formula; space group; method; result
La2MnTaN5; Cmc2_1, orthorhombic; DFT-r2SCAN; formation enthalpy -1.25 eV per atom
VRh5Zn4; P4/mmm, tetragonal; r2SCAN+SOC; "magnetic anisotropy energy density 0.12 MJ/m³; E_MCA 0.099 meV per magnetic atom; net spin magnetization 0.07 T"
ordered Ba0.5Sr0.5S; P4/mmm, tetragonal; r2SCAN+SOC; "split-off energy Δso 0.16 eV; energy separation of the spin-split valence bands 0.00 meV; coefficient α of the SOC-induced valence-band spin splitting 0.00 eV Å; spin splitting ΔCB 0.00 meV; conduction band spin splitting parameter αc 0.00 eV Å"
1T-SnSe2; P-3m1, trigonal; r2SCAN+rVV10; "effective hole mass parallel to the ab plane 1.1 mₑ; effective mass of holes in the c direction 0.65 mₑ"
La6IrPt5; C2/m, monoclinic; DFT-r2SCAN; "interband contribution to ε2 at 0.5 eV 3.1; interband contribution to ε2 at 0.75 eV 1.2; interband contribution to ε2 at 1 eV 1.1; interband contribution to ε2 at 1.25 eV 8.1; interband contribution to ε2 at 1.5 eV 23; interband contribution to ε2 at 2 eV 24"
LaSc2P3; P-3m1, trigonal; DFT-r2SCAN; "unscreened Drude plasma frequency ħω_p 2.01 eV; lowest plasmon excitation energy 16.00 eV; total solar absorptance of an opaque surface 60 %; fraction of daylight transmitted by a 10-nm-thick film 36 %; width of the photon-energy range with hyperbolic dispersion 0.00 eV; avg. Im ε_inter for λ from 800 to 2500 nm 9.2"
YSc4Sb5; Immm; r2SCAN+rVV10; "Sc–Sb nearest-neighbor distance 2.92 Å; Y–Sb nearest-neighbor distance 2.97 Å"
Ba6Pt2Se; R3; DFT-r2SCAN; EFG Vzz (Se) 0.01 ×10²¹ V/m²